Simulation summary

| Compound | Case | Method | Remark | Zr 3d5/2 core-level binding energy (CLBE, from the surface's pre-adsorption vacuum level, aligned to one measured peak) [eV] |
|---|---|---|---|---|
| hydroxylated monoclinic ZrO2(-111), with 4.5 bridging OH per nm² | surface Zr atom (bonded to 6 O; 1.3 Å below the adsorbate-free surface's top heavy atom) beside the adsorbed product of the step O-H* + (O)2Zr(NMe2)2* → (O)3Zr(NMe2)* + HNMe2 (earlier: Zr(NMe2)4 binds at O-H and loses NMe2 as HNMe2, then the grafted group loses NMe2 as HNMe2 to another O-H), coverage 0.75 per nm² | HSE06 ΔSCF on r2SCAN+rVV10 geometries | its lab check passed, but had no case like this; its calibration, in a metal, may not carry over; the product may have lower forms; less sure, as electrons probably drifted into a level that the hole pulls down; less sure for a transition metal in a compound | 186.48 |
| wurtzite ZnO(10-10) hydroxylated to 3.0 terminal and 3.0 bridging OH plus 3.0 adsorbed H₂O per nm² | Zr atom (in C6H18N3Zr; bonded to 3 N, and to 2 O of the surface) of the adsorbed product of the step O-H* + Zr(NMe2)4 → O-Zr(NMe2)3* + HNMe2, θ = 0.75 nm⁻² | HSE06 ΔSCF on r2SCAN+rVV10 geometries | its lab check passed, but had no case like this; its calibration, in a metal, may not carry over; the product may have lower forms; less sure for a transition metal in a compound | 185.14 |
| hexagonal La₂O₃(0001) hydroxylated to 10.0 OH groups/nm² | Zr atom (in C9H24N3Zr; bonded to 3 N, and to 2 O of the surface) of the adsorbed product of the step O-H* + Zr(NEtMe)4 → O-Zr(NEtMe)3* + HNEtMe, θ = 0.83 nm⁻² | r2SCAN ΔSCF on r2SCAN+rVV10 geometries | its lab check passed, but had no case like this; one of several forms of this termination; the surface is metastable, as it has a lower form; its calibration, in a metal, may not carry over; the product may have lower forms; a little less sure, as it converged slowly; less sure for a transition metal in a compound | 184.04 |
| pristine monoclinic HfO₂(-111) | Zr atom (in C6H18N3Zr; bonded to 3 N, and to 3 O of the surface) of the adsorbed product of the step Zr(NMe2)4 → Zr(NMe2)3* + NMe2*, θ = 0.76 nm⁻² | HSE06 ΔSCF on r2SCAN+rVV10 geometries | its lab check passed, but had no case like this; its calibration, in a metal, may not carry over; the product may have lower forms; less sure for a transition metal in a compound | 186.33 |
| dehydrated a-SiO₂ surface carrying free OH groups (1.4 per nm²) alongside strained, exposed Si atoms | Zr atom (bonded to 3 N and 5 C, and to O of the surface) of intact adsorbed ZrCp(NMe2)3, θ = 0.69 nm⁻² | PBEsol ΔSCF on r2SCAN+rVV10 geometries | its lab check passed, but had no case like this; one small patch, and a learned potential made the glass; the surface is metastable, as it has a lower form; partly dissociated, with a bond stretched by over 18%; its calibration, in a metal, may not carry over; at best metastable, as a reacted form is lower; less sure for a transition metal in a compound | 187.19 |
| clean β-Si₃N₄(10-10) surface | Zr atom (in Cl2Zr; bonded to 2 Cl, and to 3 N of the surface) of reacted ZrCl4 (split into Cl2Zr (on N and Si) and 2 × Cl (on Si)), θ = 0.76 nm⁻² | PBEsol ΔSCF on r2SCAN+rVV10 geometries | its lab check passed, but had no case like this; its calibration, in a metal, may not carry over; other products may be lower; less sure, as electrons probably drifted into a level that the hole pulls down; less sure for a transition metal in a compound | 187.37 |